Calculations on a two-dimensional crystal of ZrSSe (space group P3m1, trigonal) (2-layer-thick film) with PBE+D3(BJ) yield an ionization energy of 5.74 eV.